1. NiAs-type AlP in P63/mmc: r²SCAN density of states within about 0.4 eV of the Fermi level 0.150 states/eV per atom
2. ordered PbSe0.75Te0.25 in Cmmm, point defect Vac_Se^× (site 2 of 2), 32-atom cell, μ_i = μ_i(pure element): optB88-vdW defect formation energy 2.44 eV